{"formula": "K2PdF4", "sg": "I4/mmm", "case": "-2% biaxial strain in the (001) plane", "xc": "DFT (PBEsol)", "calculated energy band gap [eV]": 0.0}
{"formula": "CuS", "sg": "P4₂/mmc, #131", "case": "at 5 GPa", "xc": "DFT (PBE)", "calculated energy band gap [eV]": 0.0}